DFT results

AgScP2Se6 (P-31c) | hybrid DFT (HSE06) | computed E$_g$^dir: 2.47 eV
BaEu$_2$HfO$_6$ (C2/m, no. 12) | DFT (r2SCAN) (remark: the magnetic order is undecided) | site magnetic moment (max.): 5.97 μ_B | spontaneous magnetization: 0.73 T | energy advantage of parallel spin alignment over the best alternative arrangement: 0.0 meV per magnetic atom